* CH3CH2CH2(ads) → CH3CHCH2(ads) + H(ads) on the Ru(0001) surface: RPBE//rev-vdW-DF2 (remark: not checked against measurements) reaction energy (each species adsorbed separately) -0.39 eV